{"compound": "H interstitial in amorphous In-Ti-O (In:Ti = 5:1)", "system": "155-atom sample no. 4", "method": "r2SCAN + transition-state theory", "remark": "a learned potential made the glass; not checked against measurements", "proton-to-deuteron diffusion coefficient ratio at 100 °C": 2.2, "proton-to-deuteron diffusion coefficient ratio at 200 °C": 1.7, "proton-to-deuteron diffusion coefficient ratio at 300 °C": 1.6, "proton-to-deuteron diffusion coefficient ratio at 400 °C": 1.5}